{"compound": "amorphous InGaZnO4 quenched at 3 K/ps", "system": "O atom (bonded to 1 In and 2 Ga; 2.77 Å from the defect) at interstitial H (charge -1; as a hydroxyl; nearest metals Ga at 2.3 Å, Ga at 2.5 Å, In at 2.7 Å, In at 2.9 Å and Ga at 2.9 Å)", "method": "DFT-r2SCAN", "remark": "not checked against measurements; a learned potential made the glass; it may ionize in a larger cell; metals trap two of the electrons, and in HSE06 such forms are almost never as stable as charge +1; includes a lasting rearrangement of the glass; without the cell's charged background, about 0.2 eV higher per unit of positive charge; with the core hole its sign may differ", "O 1s binding energy shift without final-state effects, relative to the O average in the defect-free film [eV]": 0.23, "initial-state chemical shift of the O 1s XPS binding energy from the same atom's defect-free value [eV]": -0.14}